DFT results

Compound; System; Method; Remark; Defect level (+4/+3) above EV of 4H-SiC [eV]; Defect level (+3/+2) above EV of 4H-SiC [eV]; Defect level (+2/0) above EV of 4H-SiC [eV]
Si_C near the 4H-SiC(11-20)/SiO2 interface; 3.7 Å into the 4H-SiC from interface 2, at a site bonded to 4 Si; HISS; "one site in one model; includes a wider rearrangement of the stack; not converged with the cell's size; its depth differs with its charge; the same calculation in HSE06 missed its lab check"; 1.04; 1.11; 1.82